Simulation summary

According to r²SCAN, AlMo₂Nb (Fm3̄m) has a mean ε2 of the transitions between bands from 800 to 2500 nm of 47.6, a mean absorption of a small sphere in water from 700 to 1350 nm of 4.6 μm² per μm³ and a mean absorption of a small sphere in water from 400 to 700 nm of 10.3 μm² per μm³. According to r²SCAN, RhSm₂Ca₅ (C2/m) has a mean ε2 of the transitions between bands from 800 to 2500 nm of 26.8, a mean absorption of a small sphere in water from 700 to 1350 nm of 7.6 μm² per μm³ and a mean absorption of a small sphere in water from 400 to 700 nm of 41.5 μm² per μm³. According to r²SCAN, PtMgGe (F4̄3m) has a mean ε2 of the transitions between bands from 800 to 2500 nm of 21.6, a mean absorption of a small sphere in water from 700 to 1350 nm of 2.4 μm² per μm³ and a mean absorption of a small sphere in water from 400 to 700 nm of 41.5 μm² per μm³. At the r2SCAN+rVV10 level, AuPtTe₄ (P2/m) shows a mean ε2 of the transitions between bands from 800 to 2500 nm of 50.0, a mean absorption of a small sphere in water from 700 to 1350 nm of 3.3 μm² per μm³ and a mean absorption of a small sphere in water from 400 to 700 nm of 15.7 μm² per μm³.